Computed values

Crystal	System	Method	Remark	Result
3C-SiC	niobium substitutional on silicon, ground-state configuration in each charge state	r2SCAN	not checked against measurements	elastic dipole P at charge +1, Fermi level at the valence band maximum, with Pij = P δij (positive for expansion of the host) 10.5 eV
Au	oxygen interstitial, lowest-energy structure on the migration pathway	PBEsol	this method missed its lab check	elastic dipole P, with Pij = P δij (positive for expansion of the host) 15.2 eV
Si	zinc interstitial, lowest-energy structure on the migration pathway	r2SCAN	this method missed its lab check	elastic dipole P at charge +2, Fermi level at the valence band maximum, with Pij = P δij (positive for expansion of the host) 6.4 eV
cubic ZrN	boron substitutional on nitrogen	RPBE	not checked against measurements	elastic dipole P, with Pij = P δij (positive for expansion of the host) 7.2 eV